DFT results

According to PBEsol on HSE06 geometries, the Zr(Al)-H(i) complex in α-Al2O3 (charge -1, spin 1/2, about C1 symmetry, nucleus: Al with 6 O at 1.85 to 2.01 Å, 3.44 Å from the atom with the most spin) (remark: the isotropic part lacks core polarization) has a ²⁷Al isotropic hyperfine coupling constant of 20.1 MHz and a ²⁷Al dipolar hyperfine coupling b (A∥ = a_iso + 2b) of 0.94 MHz.
At the r²SCAN on HSE06 geometries level, the Y(Al)-Zn(Al) complex in wurtzite AlN (charge 0, spin 1/2, about Cs symmetry, nucleus: Al with 4 N at 1.85 to 1.91 Å, 3.38 Å from the atom with the most spin, mean of 2 alike) (remark: the isotropic part lacks core polarization) shows a ²⁷Al isotropic hyperfine coupling constant of -4.13 MHz and a ²⁷Al dipolar hyperfine coupling b (A∥ = a_iso + 2b) of 0.31 MHz.